| Compound | Space group | Case | Theory | Theoretical bandgap energy [eV] |
|---|---|---|---|---|
| MgPbO2 | P4/nmm | (100) surface, 8.0 Å film | LAK | 2.1 |